Relaxed structures from a DFT study of TiO adsorbed on N/Ti-terminated TiN(100)

They can include metastable forms and reference structures, such as a clean host or a free molecule. Learned potentials proposed many of the starting structures, and made any amorphous part.

A slab (N48OTi49), relaxed in rev-vdW-DF2 with the first 48 atoms held:
98
Lattice="10.7848 0 0 -4.148 9.9552 0 0 0 22.5" pbc="T T F"
N 0.01 0 6
Ti 2.084 0.415 6
N 4.158 0.83 6
Ti 6.232 1.244 6
N 8.306 1.659 6
Ti -0.405 2.074 6
N 1.669 2.489 6
Ti 3.743 2.904 6
N 5.817 3.318 6
Ti 7.891 3.733 6
N -0.82 4.148 6
Ti 1.254 4.563 6
N 3.328 4.978 6
Ti 5.402 5.392 6
N 7.476 5.807 6
Ti -1.234 6.222 6
N 0.84 6.637 6
Ti 2.914 7.052 6
N 4.988 7.466 6
Ti 7.062 7.881 6
N -1.649 8.296 6
Ti 0.425 8.711 6
N 2.499 9.126 6
Ti 4.573 9.54 6
Ti 0.01 0 8.115
N 2.084 0.415 8.115
Ti 4.158 0.83 8.115
N 6.232 1.244 8.115
Ti 8.306 1.659 8.115
N -0.405 2.074 8.115
Ti 1.669 2.489 8.115
N 3.743 2.904 8.115
Ti 5.817 3.318 8.115
N 7.891 3.733 8.115
Ti -0.82 4.148 8.115
N 1.254 4.563 8.115
Ti 3.328 4.978 8.115
N 5.402 5.392 8.115
Ti 7.476 5.807 8.115
N -1.234 6.222 8.115
Ti 0.84 6.637 8.115
N 2.914 7.052 8.115
Ti 4.988 7.466 8.115
N 7.062 7.881 8.115
Ti -1.649 8.296 8.115
N 0.425 8.711 8.115
Ti 2.499 9.126 8.115
N 4.573 9.54 8.115
Ti 2.058 0.426 10.226
N 4.155 0.829 10.242
Ti 6.242 1.25 10.218
Ti 3.737 2.904 10.22
N 5.817 3.32 10.239
Ti 7.901 3.715 10.225
N -0.82 4.142 10.249
Ti 1.254 4.552 10.224
N 3.33 4.98 10.239
Ti 5.402 5.387 10.21
N 7.475 5.81 10.239
Ti -1.232 6.217 10.213
N 0.84 6.638 10.236
Ti 2.911 7.051 10.211
N 4.987 7.467 10.24
Ti 7.059 7.91 10.221
N -1.65 8.3 10.241
Ti 0.42 8.71 10.211
N 2.501 9.127 10.24
Ti 4.591 9.562 10.222
N 8.309 1.659 10.256
Ti -0.402 2.059 10.333
N 1.669 2.487 10.256
N -4.136 9.952 10.264
Ti 4.171 0.818 12.229
Ti 5.809 3.334 12.232
Ti 3.333 4.997 12.232
Ti 7.46 5.813 12.225
Ti 0.851 6.645 12.229
Ti 4.975 7.462 12.229
Ti -1.633 8.292 12.23
Ti 2.492 9.109 12.227
N 2.116 0.406 12.341
Ti 8.223 1.651 12.303
Ti 1.751 2.517 12.304
Ti -0.836 4.229 12.258
N 4.548 9.518 12.34
N 6.224 1.244 12.393
N -0.406 2.091 12.414
N 3.752 2.91 12.393
N 7.873 3.75 12.372
N 1.266 4.586 12.374
N 5.401 5.396 12.378
N -1.234 6.23 12.388
N 2.913 7.055 12.382
N 7.065 7.857 12.37
N 0.426 8.712 12.379
Ti 6.666 9.869 12.409
Ti -0.365 1.915 14.301
O -0.036 0.224 14.385

A slab (N48OTi49, net moment 0.8 μB), relaxed in rev-vdW-DF2 with the first 48 atoms held:
98
Lattice="10.7848 0 0 -4.148 9.9552 0 0 0 22.5" pbc="T T F"
N 0.01 0 6
Ti 2.084 0.415 6
N 4.158 0.83 6
Ti 6.232 1.244 6
N 8.306 1.659 6
Ti -0.405 2.074 6
N 1.669 2.489 6
Ti 3.743 2.904 6
N 5.817 3.318 6
Ti 7.891 3.733 6
N -0.82 4.148 6
Ti 1.254 4.563 6
N 3.328 4.978 6
Ti 5.402 5.392 6
N 7.476 5.807 6
Ti -1.234 6.222 6
N 0.84 6.637 6
Ti 2.914 7.052 6
N 4.988 7.466 6
Ti 7.062 7.881 6
N -1.649 8.296 6
Ti 0.425 8.711 6
N 2.499 9.126 6
Ti 4.573 9.54 6
Ti 0.01 0 8.115
N 2.084 0.415 8.115
Ti 4.158 0.83 8.115
N 6.232 1.244 8.115
Ti 8.306 1.659 8.115
N -0.405 2.074 8.115
Ti 1.669 2.489 8.115
N 3.743 2.904 8.115
Ti 5.817 3.318 8.115
N 7.891 3.733 8.115
Ti -0.82 4.148 8.115
N 1.254 4.563 8.115
Ti 3.328 4.978 8.115
N 5.402 5.392 8.115
Ti 7.476 5.807 8.115
N -1.234 6.222 8.115
Ti 0.84 6.637 8.115
N 2.914 7.052 8.115
Ti 4.988 7.466 8.115
N 7.062 7.881 8.115
Ti -1.649 8.296 8.115
N 0.425 8.711 8.115
Ti 2.499 9.126 8.115
N 4.573 9.54 8.115
Ti 2.079 0.4 10.221
N 4.154 0.832 10.241
Ti 6.225 1.26 10.213
N 8.307 1.656 10.233
Ti -0.394 2.055 10.215
N 1.677 2.483 10.239
Ti 3.755 2.914 10.221
Ti 7.891 3.725 10.197
N -0.803 4.137 10.229
Ti 1.276 4.56 10.215
N 7.488 5.799 10.213
Ti -1.227 6.226 10.197
N 0.843 6.637 10.233
Ti 2.924 7.052 10.206
N 4.974 7.476 10.243
Ti 0.407 8.711 10.213
N 2.486 9.134 10.235
Ti 4.576 9.53 10.206
N 5.822 3.332 10.259
N 3.34 4.984 10.256
Ti 5.409 5.424 10.301
Ti 7.035 7.863 10.3
N -1.66 8.286 10.259
N -4.14 9.942 10.256
Ti 4.144 0.839 12.235
Ti 8.312 1.664 12.221
Ti 1.689 2.476 12.231
Ti -0.765 4.111 12.22
Ti 7.643 5.696 12.189
Ti 0.838 6.629 12.221
Ti 2.432 9.17 12.221
Ti 0.017 0.029 12.257
Ti 5.826 3.282 12.262
Ti 3.304 4.959 12.257
N 2.849 7.06 12.334
Ti 4.794 7.595 12.344
Ti -1.612 8.302 12.262
N 4.54 9.596 12.334
N 2.079 0.4 12.397
N 6.225 1.26 12.384
N -0.389 2.056 12.381
N 3.755 2.913 12.397
N 7.932 3.703 12.366
N 1.277 4.556 12.381
N -1.191 6.196 12.366
N 0.408 8.712 12.384
N 5.472 5.449 12.569
N 7.037 7.795 12.569
Ti 6.191 6.664 14.102
O 4.784 7.602 14.427
